formula & space group & case & theory & total spin magnetic moment of the cell [μ_B] & maximum site-projected spin moment [μ_B] \\
\hline
KCoO₂ & Cmme, no. 67 & lead dopant on a cobalt site, 1 of 8 replaced & BLYP & 3 & 2.537 \\